RPBE gives PtTe (space group No. 129) (face: (0 0 1)) (remark: on (001)) an E_pzc from RPBE of -0.73 V and a double-layer capacitance (RPBE) of 15.2 μF/cm².